First-principles data

We ran r2SCAN+rVV10 on one Cd atom on free-standing monolayer 1H-MoSe2 with a vacancy of one Mo and all its six Se neighbours (remark: this method missed its lab check; the empty opening is metastable) and found that its E<sub>ads</sub> at the most favorable site, referenced to the isolated atom, positive for binding is 3.57 eV, its energy at the most stable site relative to bulk Cd is -2.24 eV and its energy of the most strongly bound site measured from the adatom state on the pristine sheet is -3.32 eV. We ran PBEsol on rescaled r2SCAN geometries on a pair of substitutional Mn and S atoms on the Cu sublattice of Cu (space group Fm-3m) (supercell with 108 lattice sites) (remark: the same calculation in r2SCAN missed its lab check on indium's pairs in Cu and Ag) and found that its binding energy E<sub>b</sub> in the most energetically favorable arrangement identified (positive values indicate attraction) is 0.115 eV. When interstitial N paired with Ru substituting for Mo in Mo (space group Im-3m) (supercell with 108 lattice sites) is calculated with r2SCAN meta-GGA (remark: not checked against measurements; the interaction reaches far, so further shells and periodic images may matter), the binding energy E<sub>b</sub> in the most energetically favorable arrangement identified (positive values indicate attraction) is 0.241 eV. When the Al-O pair (Al on Ru's site and interstitial O) in Ru (space group P63/mmc) (96-site supercell, 1.72 Å apart, sharing no host neighbours, O beside 3 Ru) is calculated with r2SCAN meta-GGA (remark: not checked against measurements), the binding energy of the complex (positive if association is favoured) is 1.227 eV. We ran rev-vdW-DF2 on r2SCAN+rVV10 geometries on one Br atom on a free-standing trigonal-prismatic (1H) WSe<sub>2</sub> monolayer with one missing Se in each face at the closest possible spacing (remark: barely checked against measurements) and found that its adsorption energy E<sub>ads</sub> at the most favourable site (referenced to the free atom, positive means bound) is 2.59 eV, its formation energy at the deepest site with ½ Br<sub>2</sub> as reference is -1.35 eV and its ΔE<sub>trap</sub> at the deepest site (relative to a pristine-sheet adatom, negative if trapped) is -1.61 eV. When the N-N pair (interstitial N) in RuAl (space group Pm-3m) (CsCl type structure, 108-site supercell, 3.02 Å apart, sharing 2 host neighbours, each N beside 2 Al and 4 Ru) is calculated with PBEsol on rescaled r2SCAN geometries (remark: not checked against measurements), the binding energy of the complex (positive if association is favoured) is -0.207 eV. When the Ti-F complex (substitutional Ti and off-center substitutional F on two Al sites) in Al (space group Fm-3m) (108-site supercell, pair separation 2.12 Å, lattice-site separation 2.82 Å, 2 common host neighbors, F coordinated by 2 Al) is calculated with RPBE on rescaled r2SCAN geometries (remark: the same calculation in r2SCAN missed its lab check on indium's pairs in Cu and Ag; may include binding to the vacancy beside F; the interaction reaches far, so further shells and periodic images may matter), the binding energy of the complex (positive if association is favoured) is -0.154 eV. When interstitial N paired with Cu substituting for Rh in Rh (space group Fm-3m) (108-site cell, d<sub>pair</sub> = 4.26 Å, 1 host neighbor in common, CN(N–Rh) = 6) is calculated with RPBE on rescaled r2SCAN geometries (remark: not checked against measurements), the binding energy of the complex (positive if association is favoured) is 0.030 eV. When Ga single atom on a free-standing 1H-MoTe<sub>2</sub> monolayer with a single O-for-Te substitution in the top Te layer is calculated with HSE06+rVV10 on r2SCAN+rVV10 geometries (remark: the same calculation in r2SCAN+rVV10 missed its lab check), the E<sub>ads</sub> at the most favorable site, referenced to the isolated atom, positive for binding is 2.46 eV, the transition-state energy for penetration relative to the free atom is 0.19 eV, the energy of the most strongly bound site measured from the adatom state on the pristine sheet is -0.82 eV and the ΔE<sub>TS</sub> for passing through the sheet (ref. adatom on pristine sheet) is 1.83 eV. When single Sc atom on freestanding GaS monolayer with one S vacancy in the top S layer is calculated with rev-vdW-DF2 on r2SCAN+rVV10 geometries (remark: the same calculation in r2SCAN+rVV10 missed its lab check; a lower state that displaces an atom of the sheet isn't counted), the E<sub>ads</sub> at the most favorable site, referenced to the isolated atom, positive for binding is 3.63 eV and the energy of the most strongly bound site measured from the adatom state on the pristine sheet is -2.24 eV. We ran HSE06+rVV10 on r2SCAN+rVV10 geometries on isolated Sb atom on a suspended pristine 1T-ZrS<sub>2</sub> monolayer (remark: the same calculation in r2SCAN+rVV10 missed its lab check; may not be converged) and found that its E<sub>ads</sub> at the most favorable site, referenced to the isolated atom, positive for binding is 0.51 eV. We ran rev-vdW-DF2 on r2SCAN+rVV10 geometries on one H atom on free-standing monolayer h-BN, single B vacancy with 3 rim atoms replaced by O (remark: barely checked against measurements) and found that its adsorption energy E<sub>ads</sub> at the most favourable site (referenced to the free atom, positive means bound) is 0.08 eV, its formation energy at the deepest site with ½ H<sub>2</sub> as reference is 2.35 eV and its ΔE<sub>trap</sub> at the deepest site (relative to a pristine-sheet adatom, negative if trapped) is 0.00 eV. When one P atom on free-standing monolayer h-BN with a six-atom pore (one ring) whose 6 edge atoms are each terminated by one H is calculated with r2SCAN+rVV10 (remark: barely checked against measurements; a lower state that displaces an atom of the sheet isn't counted), the adsorption energy E<sub>ads</sub> at the most favourable site (referenced to the free atom, positive means bound) is 0.41 eV and the ΔE<sub>trap</sub> at the deepest site (relative to a pristine-sheet adatom, negative if trapped) is -0.27 eV. We ran rev-vdW-DF2 on r2SCAN+rVV10 geometries on one Cs atom on substrate-free monolayer 1H-WS<sub>2</sub> with a W-centred vacancy including three of its first-shell S atoms (cut from the top face) (remark: the same calculation in r2SCAN+rVV10 missed its lab check) and found that its E<sub>ads</sub> at the most favorable site, referenced to the isolated atom, positive for binding is 2.87 eV, its transition-state energy for penetration relative to the free atom is 2.30 eV, its energy of the most strongly bound site measured from the adatom state on the pristine sheet is -1.49 eV and its ΔE<sub>TS</sub> for passing through the sheet (ref. adatom on pristine sheet) is 3.68 eV.